| Crystal | Space group | Case | Functional | Result |
|---|---|---|---|---|
| HfZrO4 | Pc | Y replacing Hf next to W replacing Hf, polar orthorhombic phase, Hf and Zr in alternate (001) planes, charge 0, spin 1/2, about C1 symmetry | DD-PBE0 on HSE06 geometries | net spin on all the Hf atoms 0.00 electrons; net spin on all the O atoms 0.22 electrons; net spin on all the W atoms 0.74 electrons; net spin on all the Y atoms 0.00 electrons; net spin on all the Zr atoms 0.03 electrons |
| m-HfO2 | - | Nb replacing Hf next to La replacing Hf, charge +1, spin 1/2, about C1 symmetry | PBEsol on HSE06 geometries | net spin on all the Hf atoms -0.02 electrons; net spin on all the La atoms 0.03 electrons; net spin on all the Nb atoms 0.00 electrons; net spin on all the O atoms 0.99 electrons |
| hafnon (HfSiO4) | - | P replacing Si next to La replacing Hf, charge +1, spin 1/2, about C2v symmetry | DD-PBE0 on HSE06 geometries | net spin on all the Hf atoms -0.03 electrons; net spin on all the La atoms 0.03 electrons; net spin on all the O atoms 1.02 electrons; net spin on all the P atoms 0.00 electrons; net spin on all the Si atoms -0.02 electrons |